Computed values

We ran optB88-vdW//r2SCAN+rVV10 on the reaction Mo(PhEt)2 → MoC8H10* + C8H10* (Mo(PhEt)2 = bis(ethylbenzene)molybdenum) on Cu (111), bare (simulation cell cross-section 1.48 nm²) (remark: r2SCAN+rVV10 missed its lab check on barriers; a structure isn't fully relaxed; the path was followed in a higher electronic state; the saddle may be that of another motion) and found that its TS energy relative to separated reactants is 0.00 eV.

When the reaction MoO2Cl2 → MoO2Cl* + Cl* at a full inhibitor layer of benzaldehyde (bound by benzaldehyde → benzaldehyde*; 2.2 per nm²) on bare (100) face of TiN (simulation cell cross-section 1.78 nm²) is calculated with optB88-vdW//r2SCAN+rVV10 (remark: not checked against measurements; from a constrained structure, not a true saddle; the inhibitors move aside, over an unknown barrier), the TS energy relative to separated reactants is -2.68 eV and the transition-state energy difference between the inhibited and uninhibited surfaces (inhibited − uninhibited, each at its best site) is 0.80 eV.

We ran r2SCAN+rVV10 on the reaction [C4H9S]* + AlEt3 → Et* + [C4H9S]AlEt2 (AlEt3 = triethylaluminium) at a full inhibitor layer of butanethiol (bound by BuSH → C4H9S* + ½ H2; 6.1 per nm²) on W (110), bare (simulation cell cross-section 1.48 nm²) (remark: not checked against measurements; an inhibitor lifts off the surface, over an unknown barrier; from a constrained structure, not a true saddle) and found that its TS energy relative to separated reactants is 3.72 eV and its activation energy from the adsorbed state is 4.24 eV.

We ran HSE06-D3(BJ)//r2SCAN+rVV10 on the reaction Ru(tmm)(CO)3 → RuC7H6O3* (in which its C bonds to the surface's O; Ru(tmm)(CO)3 = tricarbonyl(trimethylenemethane)ruthenium) on pristine amorphous HfO2 (simulation cell cross-section 1.19 nm²) (remark: r2SCAN+rVV10 missed its lab check on barriers; one patch of a glass that a learned potential made) and found that its TS energy relative to separated reactants is -0.80 eV.